Calculated properties

compound; space group; system; functional; wire-grid polarisation extinction ratio for 201 nm light [dB]; transmission of the wire grid at 201 nm [%]
KVO2(SO4); P2_1/c, monoclinic; gap: own, wavelength: 201, period: 104, width: 31, height: 156; Meep, on r2SCAN+U; 12.8; 39